the reaction cyclo[C(CH2CH3)(SiI2)CHCHCHCH]* → (EtCp)* + SiI2* on Co/Si-terminated CoSi2(110) was studied in optB88-vdW//rev-vdW-DF2 (remark: the same calculation in rev-vdW-DF2 missed its lab check), where its energy barrier for the surface reaction from the adsorbed initial state equals 0.61 eV.
Y migration by the vacancy mechanism in TiC (Fm-3m) (on Ti's site, paired with a vacancy of Ti) was studied in optB86b-vdW on r²SCAN geometries (remark: not checked against measurements), where its solute–vacancy binding energy (positive = attractive) equals 1.03 eV.
Within r²SCAN+rVV10, the etch step (*O)3Si(OCH3) + HCl(g) → (*O)3SiCl + CH3OH(g) (HCl replacing OCH3) on OCH3-terminated α-cristobalite SiO2(101) at 4.9 OCH3 nm⁻² (simulation cell of 1.63 nm²) is found to have a highest occupied energy level of the slab relative to vacuum after the reaction step and removal of any gaseous product of -6.86 eV, a lowest unoccupied eigenvalue of the reacted slab, referenced to the vacuum level, with no gas-phase products present of -0.64 eV and a shift in the out-of-plane dipole per cell relative to the pre-step surface (positive toward vacuum, after reaction and loss of any volatile product) of -0.18 e Å.
Within RPBE on r²SCAN+rVV10 geometries, a RhAl(110)/FE-HfO2(001) (Pca2_1)/RhAl(110) junction at zero bias (short circuit) (8 cation layers thick, CsCl-type RhAl strained to match the film, abrupt interfaces, single domain, polarization referenced to cubic fluorite) (remark: not checked against measurements) is found to have an Ez in the film (+z along the out-of-plane polarization) of 3.6 MV/cm.
the reactant complex of the gas-phase abstraction Ir(cod)Cp + CH3 → Ir(cyclo[CH2CH2CHCHCH2CHCHCH])Cp + CH4 (doublet; cod: 1,5-cyclooctadiene) was studied in PBE0-D3(BJ)//ωB97X-D3(BJ) (remark: not checked against measurements), where its ΔH_298 with respect to the isolated reactants equals -7.2 kJ/mol.
Within HSE06, C on O's site next to Ta on Hf's site in HfO2 (Pca21) (charge 0, spin 1/2, on the O site with 3 Hf at a mean 2.10 Å, about C1 symmetry, nucleus: Hf with 6 O at 2.04 to 2.27 Å and 1 C at 2.24 Å, 2.24 Å from the atom with the most spin) (remark: hardly checked against measurements for such a metal; this charge is never the stable one; the electron may be partly the host's own; the isotropic part lacks core polarization) is found to have a ¹⁷⁷Hf isotropic hyperfine parameter a_iso of -11.5 MHz and a ¹⁷⁷Hf anisotropic hyperfine parameter b (A∥ = a + 2b) of 0.86 MHz.
The (Si_Hf + W_Hf) complex in ordered Hf0.5Zr0.5O2 (Pc) (polar orthorhombic phase, Hf and Zr in alternate (001) planes, charge +1, spin 1/2, about C1 symmetry, nucleus: O with 1 W at 1.87 Å and 2 Zr at 2.09 to 2.16 Å, 1.87 Å from the atom with the most spin) was studied in r²SCAN on HSE06 geometries, where its ¹⁷O quadrupole coupling constant equals 2.71 MHz and its Voronoi spin population of the atom equals 0.013 electrons.
the HF/HCl-driven Si-O bond-breaking step of Si(OH)2-O within the strained SiO2 model ring Si(OH)2O(SiH2O)2, in water (microsolvated by 3 additional H2O, c(preassociated etchant) = 1 mol/L, associative path) was studied in r²SCAN-D4/SMD//B3LYP-D4 (remark: this method missed its lab check; the change with temperature is unreliable), where its decadic logarithm of the Eyring–Polanyi rate per bond in s⁻¹ at 80 °C with the pre-formed etchant complex at 1 mol dm⁻³ equals 3.2.
Within r²SCAN-D4/SMD//B3LYP-D4 with no outer waters and a literature proton hydration energy, [TiCl4(H2O)2](aq) + e⁻ ⇌ [TiCl4(H2O)2]⁻(aq) (remark: the same calculation in ωB97M-V/SMD missed its lab check; the method's mean absolute error on like measurements is 0.26 V) is found to have a standard electrode potential relative to the standard hydrogen electrode (SHE) of -0.15 V.
Within r²SCAN, the (Y_Zr + V_O) complex in tetragonal ZrSiO4 (I4_1/amd) (net charge -1 e) (remark: the vacancy's electrons may be shared out unevenly) is found to have an average net Bader charge of 2 oxygen atoms at a distance of 3.2 Å from the defect centre of -1.50 e, an average net Bader charge of 2 oxygen atoms at a distance of 3.3 Å from the defect centre of -1.49 e and an average net Bader charge of 3 oxygen atoms at a distance of 3.4 Å from the defect centre of -1.48 e.
Within HSE06 on r²SCAN geometries, an O atom (bonded to 3 In; 2.68 Å from the defect) at an O vacancy (charge +2; the missing O was bonded to 2 In and 2 Zn; nearest metals In at 2.1 Å, Zn at 2.4 Å, In at 2.6 Å, Zn at 2.8 Å and Zn at 2.8 Å) in amorphous In-Ga-Zn-O (In:Ga:Zn = 5:1:3) (remark: such values missed their lab check; a learned potential made the glass; includes a lasting rearrangement of the glass) is found to have a ¹⁷O quadrupole coupling constant (C_Q) of 4.94 MHz.
The band of the torsion of SH bonded to Ge (one mode per cell) on fully passivated Ge(100)-2×1 with one SH on each dimer atom along one side of the row and one H on each along the other (in-plane cell area of 1.3 nm²) was studied in r²SCAN+rVV10 (remark: not checked against measurements), where its IIR per cell (E ⊥ surface) equals 0.3 km/mol.
Pd_Ge in tetragonal GeO2 (charge -1, spin 1/2, about C2h symmetry, nucleus: O with 2 Ge at 1.84 to 1.86 Å and 1 Pd at 1.99 Å, 1.99 Å from the atom with the most spin, mean of 2 alike) was studied in HSE06, where its isotropic hyperfine interaction with the oxygen-17 nucleus equals -30.6 MHz, its ¹⁷O dipolar hyperfine coupling T (A∥ = a_iso + 2T) equals -5.42 MHz, its ¹⁷O quadrupole coupling constant equals 8.81 MHz, its asymmetry parameter of the electric-field-gradient (EFG) tensor equals 0.22, its Voronoi spin population of the atom equals 0.028 electrons and its s-projected spin magnetization within the atom's PAW sphere equals 0.003 electrons.
Within ωB97X-D3(BJ), the transition structure for formation of SiBr3I and AlBrI2 via gas-phase ligand exchange of SiBr4 with AlI3 (along the singlet reaction coordinate) is found to have a breaking Si–Br bond length of 2.49 Å, a Mayer bond order (MBO) of the Si–Br bond being broken of 0.69, a breaking Al–I bond length of 2.57 Å, a Mayer bond order (MBO) of the Al–I bond being broken of 0.79, a d(Si–I) of the forming bond of 2.71 Å and a Si–I Mayer bond order (forming bond) of 0.72.
the reaction AlH(CH3)2* → Al(CH3)2* + H* on Al-terminated θ-CuAl2(001) precovered with 2.2 dmap per nm² (1.83 nm² cell, dmap: 1-dimethylamino-2-propoxide) was studied in RPBE//rev-vdW-DF2 (remark: this method puts whole depositions too far uphill; the layer rearranges into a higher form than its reference, and a lower one may exist; the surface itself rearranges), where its ΔEr (each adsorbed species calculated separately) equals 0.59 eV.
Within PBEsol on r²SCAN geometries, Ge_i in orthorhombic ZrSi2 (Cmcm) (remark: not checked against measurements; it pushes an atom of Si off its site) is found to have a Ge defect formation energy (reference: elemental bulk Ge) of 3.13 eV.
CH3CH(CH3)O-precovered (2.9 nm⁻²), Al-terminated Al3Ti(110) with adsorbed Al(C2H5)3 (in-plane cell area 1.4 nm²) was studied in rev-vdW-DF2 (remark: an adsorbed state may be short-lived), where its minimum Al(ads)-Al(surf) bond distance equals 3.00 Å, its longest Al–C bond in the adsorbed species equals 2.02 Å and its length of the longest C-C bond within the adsorbed species equals 1.54 Å.
An O atom (bonded to 1 In, 1 Ga and 2 Zn; 2.91 Å from the defect) at interstitial H (charge -1; as H on metal; nearest metals In at 1.8 Å, Zn at 1.9 Å, Ga at 2.7 Å, Zn at 2.8 Å and In at 3.6 Å) in amorphous In-Ga-Zn oxide (In:Ga:Zn = 2:1:2) was studied in r²SCAN (remark: such values missed their lab check; a learned potential made the glass; usually not the lowest form at this charge; includes a lasting rearrangement of the glass), where its ¹⁷O quadrupole coupling constant (C_Q) equals -2.98 MHz and its EFG tensor asymmetry equals 0.35.
Y_Ti in anatase TiO2 (I4_1/amd) (charge 0, spin 1/2, about C2v symmetry, nucleus: Y with 6 O at 2.12 to 2.33 Å, part of the defect, 2.33 Å from the atom with the most spin) was studied in r²SCAN on HSE06 geometries (remark: a lower, rearranged state exists; the isotropic part lacks core polarization), where its ⁸⁹Y isotropic hyperfine coupling constant equals 4.99 MHz and its ⁸⁹Y dipolar hyperfine coupling constant T (A∥ = A_iso + 2T) equals -0.53 MHz.
The removal of one surface atom as SiF4(g) on Si(111)-(2×2) with adatoms and rest atoms and 5.9 HF nm⁻² adsorbed on the initially clean surface (surface area of 1.53 nm² per cell) was studied in rev-vdW-DF2//r²SCAN+rVV10 (remark: not checked against measurements; a rebuilt layer, which a real surface needn't reach; an upper bound), where its removal energy of the most easily removed site found, with surface species providing any ligands equals 6.28 eV.
Within PBEsol with a finer k-mesh on r²SCAN+rVV10 geometries, the TaN/o-Hf0.5Zr0.5O2/TaN stack in short circuit ((001)-oriented Pca2_1 film, Ta-terminated (111) electrodes) (8 cation planes thick, ordered alloy, rock-salt TaN strained to fit the film, abrupt single-domain model, polarization counted from cubic fluorite, with 1 O removed for each outermost cation at its top interface, at the bottom electrode) (remark: the same calculation in r2SCAN+rVV10 missed its lab check; an electrode reconstructed; includes any change in the interface's bonding) is found to have a switching-induced shift of the electron injection barrier (P away from minus toward the electrode) of -0.83 eV.
One P atom captured by the Os monovacancy in cubic AlOs (Pm-3m) (7 Os and 4 Al around P, one Al hop giving V_Al + Al_Os, vacancy E_f included, relative to P in P2(g) and removed Os in its elemental phase) was studied in PBEsol on rescaled r²SCAN geometries (remark: not checked against measurements), where its dissolution energy neglecting zero-point vibrations equals -1.05 eV and its E_sol incl. r2SCAN ZPE equals -1.02 eV.
Dissolved W in MoC (P-6m2) (rich limits set by the pure elements or spontaneous vacancies, ignoring other compounds) was studied in r²SCAN (remark: not checked against measurements), where its Q_int (equilibrium, Mo-rich, from the most stable site) equals 12.67 eV and its Q_int (equilibrium, C-rich, from the most stable site) equals 13.09 eV.
Within HSE06, N on C's site with added H near the interface of nitrided SiO2 on the polar faces of 4H-SiC (1.4 Å into the 4H-SiC from interface 1 (4H-SiC Si face (0001), SiO2 nitrided)) (remark: one site in one model; its depth differs with its charge) is found to have a total spin magnetic moment (q = +2) of 0.00 μB.